With RPBE//r²SCAN+rVV10, we obtain for the reaction HfCl4 → HfCl3* + Cl* (dissociative adsorption) on bare W(110) (1.13 nm² cell) (remark: r2SCAN+rVV10 missed its lab check on barriers; a lower path may exist) an activation energy (largest minimum-to-saddle rise) of 0.45 eV, a transition state energy with respect to the isolated reactants of -0.67 eV and a reverse activation barrier, largest minimum-to-saddle rise of -0.01 eV.
With DFT-r2SCAN, we obtain for a recoiling Te atom in Sb2Te3 (tetradymite structure, bonded to 3 Sb, 140-atom cell at 0 K, at r2SCAN+rVV10's lattice, kicked about 3° off the line of one of its bonds, towards that neighbour, 3° from pointing at a bonded neighbour, 53° from the c axis, on a line that passes 0.2 Å from the Sb atom 3.0 Å ahead, one trajectory after a recoil of 35.7 eV) (remark: not checked against measurements) a trajectory maximum of E_pot − E_pot(perfect crystal) of 18.92 eV.
Calculations on the Li_In defect in InP (charge -2, atom: In with 4 P at 2.52 to 2.58 Å, 4.1 Å from the defect) with DFT-r2SCAN yield a net Bader charge on In in the ground state of 0.81 e and a defect-induced change in the Bader charge on indium of -0.01 e.
With PBEsol ΔSCF on r²SCAN geometries, we obtain for the Ge_Al-O_N associate in AlN (charge -2, atom: O with 3 Al at 1.78 to 1.80 Å, part of the defect) (remark: such values missed their lab check) a ΔE_B(O 1s) relative to O_N (q = +1) of -2.96 eV.
Calculations on Hf on Al's site in InAl3P4 (space group P-43m) (an ordered alloy) with DFT-HSE06 yield a d_min(Hf–P), q = +1 of 2.51 Å, a magnitude of the Hf displacement from its lattice site for defect charge +1 of 0.01 Å, a d_min(Hf–P), q = 0 of 2.53 Å and a magnitude of the Hf displacement from its lattice site for defect charge 0 of 0.01 Å.
Calculations on a hydroxyl's O at an O vacancy holding two H (charge +2) in amorphous In-Zn mixed oxide with a molar In-to-Zn ratio of 5:1 with HSE06 on r²SCAN geometries (remark: such values missed their lab check; a learned potential made the glass; some sites include a lasting rearrangement of the glass) yield a mean abs(C_Q) of ¹⁷O over 7 sites of 5.23 MHz, a ¹⁷O C_Q magnitude (min of 7 sites) of 3.56 MHz, a maximum magnitude of the ¹⁷O quadrupolar coupling constant C_Q over 7 sites of 6.14 MHz and a standard deviation (1σ) of the magnitude of the ¹⁷O quadrupolar coupling constant C_Q over 7 sites of 1.10 MHz.
Calculations on the reaction CH3OH* → CH3* + OH* on Ru(10-15) precovered with 1.8 PhEt per nm² (1.69 nm² cell, PhEt: ethylbenzene) with harmonic transition-state theory on r²SCAN+rVV10//rev-vdW-DF2 (remark: the same calculation in rev-vdW-DF2 missed its lab check on clean surfaces' barriers; only an estimate, as no saddle converged) yield a log10 of the forward rate coefficient in s⁻¹ at 200 °C of -3.5, a log10 of the forward rate coefficient in s⁻¹ at 300 °C of -0.6, a log10 of the forward rate coefficient in s⁻¹ at 400 °C of 1.5, a log10 of the reverse reaction rate per site in s⁻¹ at unit coverages and 300 °C of -14.6 and a log10 of the unblocked reaction probability per gas-surface encounter at 300 °C (no blocking by the layer) of -10.1.
Calculations on a surface Zn atom (bonded to 2 O, and to Cl of the adsorbate; 0.1 Å above the adsorbate-free surface's top heavy atom) beside the adsorbed product of the step TiCl3* → TiCl2* + Cl* (earlier: TiCl4 dissociates at its bond to Cl) on clean (10-10) surface of wurtzite ZnO (adsorbate coverage of 0.75 per nm²) with r²SCAN on r²SCAN+rVV10 geometries (remark: the product may have lower forms) yield a Zn Bader charge (ground state) of 1.20 e and a Zn Bader charge (core-hole state, incl. hole charge) of 1.73 e.
Calculations on the Y_Mo defect in MoN (space group Pnma, No. 62) (rich limits from the elemental reference phases or the onset of spontaneous vacancy formation, neglecting secondary compound phases) with optB86b-vdW on r²SCAN geometries (remark: not checked against measurements; the perfect host can distort, which makes this less sure) yield a solution energy of Y under Mo-rich conditions, relative to bulk Y of -0.98 eV and a solution energy of Y under N-rich conditions, relative to bulk Y of -2.06 eV.
Calculations on oxygen vacancy (V_O) in the vicinity of the HfO2/Si(001) interface (2.7 Å into the amorphous HfO2 from interface 1, the upper (001) face of Si against HfO2, total charge +1, reaction: H in the O vacancy → the vacancy + H on a nearby anion) with DFT-HSE06 (remark: one path at one site in one model; not checked against measurements) yield an energy barrier from the initial state to the transition state of 2.67 eV, an activation energy for the reverse reaction, E_a,r of 0.92 eV and a reaction energy ΔE_r (E_FS − E_IS) of 1.75 eV.
Calculations on a bilayer of BiTeBr (Te-Bi-Br from the bottom) on BiTeBr (Br-Bi-Te from the bottom) in AcB AcB stacking (bottom-up stacking notation, uppercase anions) with optB86b-vdW (remark: not checked against measurements) yield an interlayer shear mode of rigid layers of 15.9 cm-1 and an interlayer breathing mode frequency in the rigid-layer approximation of 22.2 cm-1.
With DFT-r2SCAN, we obtain for defect complex of an oxygen vacancy and an added hydrogen atom near the a-Al2O3/a-SiO2 heterointerface (d_int = 2.1 Å (in a-Al2O3, from interface #1)) (remark: one site in one model; the glass itself may hold the carrier; the defect moves or rebonds away from this site; includes a wider rearrangement of the stack; the same calculation in HSE06 missed its lab check) a trap energy E_T − E_V for the +1/-1 transition, with respect to the a-Al2O3 valence band of 3.44 eV.
Calculations on one Ar atom captured by the Ta monovacancy in Ta2N (space group P-31m, No. 162) (4 N and 5 Ta around Ar, counting the energy to form the vacancy, Ar dissolved from its own gas, removed Ta placed in a pure Ta reservoir) with PBEsol on rescaled r²SCAN geometries (remark: not checked against measurements) yield an energy of solution ΔE_sol (ZPE not included) of 7.78 eV and a solution energy including r2SCAN zero-point energy of 7.83 eV.
Calculations on near-interface Ga vacancy in a pseudomorphic Al0.5Ga0.5N/GaN(0001) heterostructure (interface 1 between Ga-polar GaN (0001) and Al0.5Ga0.5N, 6.2 Å into the GaN, site with 4 N bonds, ε_F at VBM of GaN, α-Ga reference) with HISS (remark: one site in one model; the defect moves or rebonds away from this site; a hybrid's energy for a metal is a doubtful reference; not checked against measurements) yield a defect formation energy in charge state +4 of 4.42 eV, a defect formation energy in charge state +3 of 4.96 eV and a defect formation energy in charge state +2 of 6.35 eV.
Calculations on a surface Ir atom (bonded to 9 Ir, and to C of the adsorbate; level with the adsorbate-free surface's top heavy atom) beside the adsorbed product of the step C5H5* → C5H4* + H* (earlier: Cp is adsorbed alone) on bare Ir(111) surface (adsorbate coverage of 0.98 per nm²) with PBEsol ΔSCF on r²SCAN+rVV10 geometries (remark: its lab check passed, but had no case like this; the product may have lower forms) yield an Ir 4f7/2 core-level binding energy relative to E_F (calibrated against one experimental peak) of 60.63 eV and an Ir 4f7/2 binding energy shift relative to the substrate peak of -0.18 eV.
With harmonic transition-state theory on rev-vdW-DF2, we obtain for the dissociation step Co(CO)3(NO)(ad) → Co(CO)2(NO)(ad) + CO(ad) on Co/Si-terminated CoSi(100) precovered with 13.7 × 10¹⁴ Si atoms/cm² (surface cell area 1.17 nm²) (remark: this method missed its lab check on clean surfaces' barriers; an adsorbed state may be short-lived; may be too fast, as any rise to the separated fragments isn't counted) a log10 of the forward rate coefficient in s⁻¹ at 200 °C of 7.8, a log10 of the forward rate coefficient in s⁻¹ at 300 °C of 8.9 and a log10 of the forward rate coefficient in s⁻¹ at 400 °C of 9.6.